Simulation summary

As$_4$Ge$_4$Ir$_6$S$_9$ in Cmc2$_1$, #36 was studied in hybrid DFT (HSE06), where its computed energy gap equals 1.76 eV.
Cl$_4$F$_2$Te in I4/m, #87 was studied in r2SCAN+D4, where its computed energy gap equals 1.98 eV.
Within hybrid DFT (HSE06), BaCuS$_3$Sm in Cmcm, #63 (remark: 4f levels left out) is found to have a computed energy gap of 2.10 eV.
Experimentally, CdP2Si (I-42d) has a band gap of 2.2 eV (chalcopyrite, 298 K). Within r2SCAN+rVV10, chalcopyrite CdP$_2$Si is found to have a computed energy gap of 1.53 eV.
Within DFT (PBE), InN$_2$Th$_2$ in I4/mmm, #139 is found to have a computed energy gap of 0.00 eV.
I$_2$Te$_2$Th in C2/m, #12 was studied in hybrid DFT (HSE06), where its computed energy gap equals 1.43 eV.
Within DD-r2SCANH with spin-orbit coupling, MoO$_3$·H$_2$O in Cm, #8 is found to have a computed energy gap of 3.89 eV.
ordered Rb$_{0.25}$K$_{0.75}$Br in Pm$\bar{3}$m, #221 was studied in hybrid DFT (HSE06), where its computed energy gap equals 5.60 eV.
Within hybrid DFT (HSE06), Na3H3Se2S in P3m1 is found to have a computed energy gap of 3.76 eV.
MgSb2Po2I4 in P3m1 was studied in HSE06+D3, where its computed energy gap equals 0.93 eV.
Within G0W0 with spin-orbit coupling, Bi$_2$CsS$_4$Tl in P2/m, #10 is found to have a computed energy gap of 1.23 eV.
Within evGW0, NaSrBrCl2 in P63mc is found to have a computed energy gap of 7.98 eV.